First-principles data

CHCHCO* on Ni(111)
functional: rev-vdW-DF2
d(C_ads–Ni_surf), shortest: 1.89 Å
d(O_ads–Ni_surf), shortest: 2.00 Å
maximum C-H bond length within the adsorbate: 1.11 Å
longest C-C bond length in the adsorbate: 1.44 Å
adsorbate C–O bond length: 1.28 Å